DFT results

ωB97M-V//ωB97X-D3(BJ) predicts that gaseous HfH⁻ (triplet, anion of: hafnium monohydride) (remark: the singlet is spin-contaminated, so the true gap is probably about twice this) has a S–T gap E_singlet − E_triplet (without ZPVE) of 0.21 eV.

PBE0-D3(BJ)//ωB97X-D3(BJ) gives gaseous Ir(OAc) (name: (acetato)iridium) (remark: the singlet is spin-contaminated, so the true gap may differ much; a ground state's spin is unsure) a S–T gap E_singlet − E_triplet (without ZPVE) of 0.04 eV.

ωB97M-V//ωB97X-D3(BJ) predicts that gaseous HfEt⁻ (triplet, anion of: ethylhafnium) (remark: the singlet is spin-contaminated, so the true gap is probably about twice this; more diffuse functions might bind the anion more; the ion is at best metastable) has a S–T gap E_singlet − E_triplet (without ZPVE) of 0.15 eV.

PBE0-D3(BJ)//ωB97X-D3(BJ) gives gaseous Ti(SH)2 (name: bis(sulfanyl)titanium) (remark: the singlet is spin-contaminated, so the true gap is probably about twice this) a S–T gap E_singlet − E_triplet (without ZPVE) of 0.39 eV.

ωB97M-V//ωB97X-D3(BJ) gives gaseous Pt(acac)⁻ (triplet, anion of: (acetylacetonato)platinum) (remark: the singlet is spin-contaminated, so the true gap may differ much) a S–T gap E_singlet − E_triplet (without ZPVE) of 0.18 eV.

ωB97M-V//ωB97X-D3(BJ) gives gaseous CoI(CO)3 (name: tricarbonyliodocobalt) (remark: a ground state's spin is unsure) a S–T gap E_singlet − E_triplet (without ZPVE) of 0.51 eV.

B2GP-PLYP-D3(BJ)//ωB97X-D3(BJ) gives gaseous PS⁻ (triplet, anion of: phosphorus monosulfide) (remark: the singlet is spin-contaminated, so the true gap is probably about twice this) a S–T gap E_singlet − E_triplet (without ZPVE) of 0.24 eV.

PBE0-D3(BJ)//ωB97X-D3(BJ) gives gaseous Te(tBu)⁺ (triplet, cation of: (tert-butyl)tellurium) (remark: the singlet is spin-contaminated, so the true gap is probably about twice this) a S–T gap E_singlet − E_triplet (without ZPVE) of 0.36 eV.

r²SCAN-D4//ωB97X-D3(BJ) gives gaseous ReOF3 (name: trifluorooxorhenium) (remark: the singlet is spin-contaminated, so the true gap may differ much) a S–T gap E_singlet − E_triplet (without ZPVE) of 0.13 eV.

B2GP-PLYP-D3(BJ)//ωB97X-D3(BJ) gives gaseous IrCl (name: iridium monochloride) (remark: the singlet is spin-contaminated, so the true gap is probably about twice this) a S–T gap E_singlet − E_triplet (without ZPVE) of 0.40 eV.

r²SCAN-D4//ωB97X-D3(BJ) gives gaseous IrOBr2⁻ (triplet, anion of: dibromooxoiridium) (remark: the singlet is spin-contaminated, so the true gap is probably about twice this) a S–T gap E_singlet − E_triplet (without ZPVE) of 0.12 eV.

r²SCAN-D4//ωB97X-D3(BJ) gives gaseous RuOCl3⁺ (triplet, cation of: trichlorooxoruthenium) (remark: the singlet is spin-contaminated, so the true gap is probably about twice this) a S–T gap E_singlet − E_triplet (without ZPVE) of 0.21 eV.

r²SCAN-D4//ωB97X-D3(BJ) predicts that gaseous SiPh⁻ (triplet, anion of: phenylsilicon) (remark: the singlet is spin-contaminated, so the true gap is probably about twice this) has a S–T gap E_singlet − E_triplet (without ZPVE) of 0.14 eV.

PBE0-D3(BJ)//ωB97X-D3(BJ) gives gaseous MoCp(NH2) (name: amido(cyclopentadienyl)molybdenum) (remark: the singlet is spin-contaminated, so the true gap is probably about twice this) a S–T gap E_singlet − E_triplet (without ZPVE) of 0.24 eV.

PBE0-D3(BJ)//ωB97X-D3(BJ) gives gaseous IrBr2⁻ (triplet, anion of: iridium dibromide) (remark: the singlet is spin-contaminated, so the true gap is probably about twice this) a S–T gap E_singlet − E_triplet (without ZPVE) of 0.39 eV.

PBE0-D3(BJ)//ωB97X-D3(BJ) gives gaseous Sb(OMe) (name: methoxoantimony) (remark: the singlet is spin-contaminated, so the true gap is probably about twice this) a S–T gap E_singlet − E_triplet (without ZPVE) of 0.27 eV.